DFT results

compound; case; functional; length of the breaking C-C bond at the TS [angstrom]; absolute value of the transition-state imaginary frequency, frozen slab [cm-1]; net adsorbate charge at the transition state from Bader analysis [e]; ZPVE correction to the forward barrier height [eV]
CCC(C)CCHC(C)O* → CCC(C)CCHCO* + C* on Ru(101̄1); -; rev-vdW-DF2; 2.05; 392; -2.15; -0.06
CHCCCH₂CHCO* → CHCH₂CCCH* + CO* on Rh(211); -; rev-vdW-DF2; 1.78; 406; -0.73; -0.06
C6* (chain) → CCCCC* + C* on Mo(110); chain-C6: a chain of bare carbon atoms; rev-vdW-DF2; 1.94; 443; -3.42; -0.09